First-principles data

1. amorphous SiO2 surface bearing 4.1 OH groups per nm², reaction O-H* + O-SiF3* → (O)2SiF2* + HF (later ligand exchange; following O-H* + SiF4 → O-SiF3* + HF; the grafted Si is bonded to one O of the surface), surface supercell of 1.45 nm²: rev-vdW-DF2//r2SCAN+rVV10 (remark: not checked against measurements; one patch of a glass that a learned potential made) ΔE to the non-interacting products (reaction energy) 0.74 eV, energy change of reaction up to the adsorbed products 0.41 eV, desorption energy of the gaseous product 0.33 eV
2. dissociation of adsorbed CH3C(O)CHC(CH2)O into adsorbed CH2C(O)CHC(CH2)O and H on the Al/Ru-terminated RuAl(110) surface: RPBE//rev-vdW-DF2 (remark: not checked against measurements) ΔE of reaction with adsorbates at infinite separation 0.04 eV
3. reaction N2H4* → 2 NH2* on Rh(111) precovered with 2.5 Me-amd per nm², 1.57 nm² cell, Me-amd: N,N'-dimethylacetamidinate: optB88-vdW//rev-vdW-DF2 (remark: not checked against measurements) ΔE of reaction with adsorbates at infinite separation -1.28 eV
4. CH3C(O)2CHC(CH)O(a) → CH3C(O)2CHC(C)O(a) + H(a) on the Ir(100) facet: r2SCAN+rVV10//rev-vdW-DF2 (remark: not checked against measurements) ΔE of reaction with adsorbates at infinite separation 0.00 eV
5. the reaction SiH4* → SiH3* + H* on Si-terminated CoSi2(111) precovered with 2.7 (Cp) per nm², 1.49 nm² cell: optB88-vdW//rev-vdW-DF2 (remark: not checked against measurements; the search may have missed a lower arrangement of the layer) ΔE of reaction with adsorbates at infinite separation -0.71 eV
6. reaction Al(N(CH3)2)(acac)* → Al(N(CH3)2)* + acac* on Al-terminated NiAl(100), acac: acetylacetonate: r2SCAN+rVV10//rev-vdW-DF2 (remark: this method puts whole depositions too far uphill) ΔE of reaction with adsorbates at infinite separation 0.15 eV